Calculated properties

## cubic IrGd [Pm$\bar{3}$m]
r2SCAN meta-GGA results
modulus of rigidity (G): 47 GPa
Young's modulus E: 126 GPa

## orthorhombic Ga$_{3}$ZnMg$_{2}$Lu$_{3}$ [Amm2]
r2SCAN meta-GGA results
modulus of rigidity (G): 60.8 GPa
Young's modulus E: 143 GPa

## hexagonal Ni$_{6}$Si$_{2}$B [P$\bar{6}$2m]
r2SCAN meta-GGA results
modulus of rigidity (G): 87 GPa
Young's modulus E: 232 GPa

## orthorhombic Al$_{4}$NiSr [Cmcm]
r2SCAN meta-GGA results
modulus of rigidity (G): 57 GPa
Young's modulus E: 136 GPa